tetragonal MgRbH2F (P4/mmm), +1.5% uniaxial strain along [110] by SOGGA11 => cell volume per atom 16.6 Å³/atom